[one-shot HSE06 on r2SCAN+rVV10 orbitals and geometries] unsupported (001) nanosheet of 5 cation layers taken from the Pbcn polymorph of TiO2 (isostructural with α-PbO2), indices in the a, b, c = 4.5, 5.5, 4.9 Å setting, adsorbate-free (remark: not checked against measurements; these methods wrongly put other TiO2 phases below rutile): energy relative to the bulk rutile (P42/mnm) phase = 365.1 meV per cation, energy of the crystal that it was cut from relative to the bulk rutile (P42/mnm) phase = -8.7 meV per cation